{"formula": "SrTl", "sg": "#221", "xc": "r2SCAN+rVV10", "formation energy [eV atom⁻¹]": -0.53}
{"formula": "MnCu₃", "sg": "#221", "xc": "DFT-r2SCAN", "formation energy [eV atom⁻¹]": 0.01}
{"formula": "MoCuGe₂₄Si₃₂P₆", "sg": "#1", "xc": "DFT-r2SCAN", "formation energy [eV atom⁻¹]": 0.05}
{"formula": "La₂Y₂O", "sg": "#123", "xc": "DFT-r2SCAN", "formation energy [eV atom⁻¹]": -1.15}
{"formula": "GdV₃O₉", "sg": "#11", "xc": "r2SCAN+rVV10", "formation energy [eV atom⁻¹]": -2.78}
{"formula": "ScCuGe", "sg": "P-62m", "xc": "DFT-r2SCAN", "formation energy [eV atom⁻¹]": -0.71}
{"formula": "Mn₃Al", "sg": "#139", "xc": "DFT-r2SCAN", "formation energy [eV atom⁻¹]": -0.19}
{"formula": "Y₃HfGa₁₂", "sg": "#123", "xc": "DFT-r2SCAN", "formation energy [eV atom⁻¹]": -0.50}
{"formula": "WRu₃Si₂", "sg": "#164", "xc": "DFT-r2SCAN", "formation energy [eV atom⁻¹]": -0.24}
{"formula": "NdZnI", "sg": "#164", "xc": "rev-vdW-DF2", "formation energy [eV atom⁻¹]": -0.87}
{"formula": "Nb₃₂CN₃₉", "sg": "#87", "case": "spin-paired calculation", "xc": "DFT-r2SCAN", "formation energy [eV atom⁻¹]": -1.21}
{"formula": "Fe7Ga3", "sg": "C2/m", "xc": "DFT-r2SCAN", "formation energy [eV atom⁻¹]": -0.10}
{"formula": "HgCdO₂", "sg": "#166", "xc": "DFT-HSE06", "formation energy [eV atom⁻¹]": -0.69}
{"formula": "In₄Sb₃As", "sg": "#121", "xc": "r2SCAN+rVV10", "formation energy [eV atom⁻¹]": -0.23}
{"formula": "CaZn₂N₂", "sg": "#164", "xc": "r2SCAN+rVV10", "formation energy [eV atom⁻¹]": -0.60}
{"formula": "Sc₇CrB₁₆", "sg": "#191", "xc": "DFT-r2SCAN", "formation energy [eV atom⁻¹]": -0.85}
{"formula": "Co₅Ga₆", "sg": "#71", "xc": "DFT-PBEsol", "formation energy [eV atom⁻¹]": -0.33}
{"formula": "orthorhombic bismuth metasilicate", "sg": "#36", "xc": "DFT-HSE06", "formation energy [eV atom⁻¹]": -1.82}
{"formula": "CuCd2GaTe4", "sg": "I-4", "xc": "DFT-HSE06", "formation energy [eV atom⁻¹]": -0.50}
{"formula": "NbO₂ (niobium dioxide)", "sg": "#88", "case": "spin-paired calculation", "xc": "DFT-r2SCAN", "formation energy [eV atom⁻¹]": -2.79, "measured": "NbO2 (α, I41/a): formation enthalpy -795.3 kJ/mol (298 K)"}
{"formula": "Nb₄SiTe₄", "sg": "#55", "xc": "r2SCAN+rVV10", "formation energy [eV atom⁻¹]": -0.71}
{"formula": "Ag2ZnSiTe4", "sg": "I-4", "xc": "r2SCAN+rVV10", "formation energy [eV atom⁻¹]": -0.20}
{"formula": "MoRu₃", "sg": "#187", "xc": "revTPSS", "formation energy [eV atom⁻¹]": 0.05}
{"formula": "MgTa₂N₃", "sg": "#193", "xc": "DFT (LDA)", "formation energy [eV atom⁻¹]": -1.58}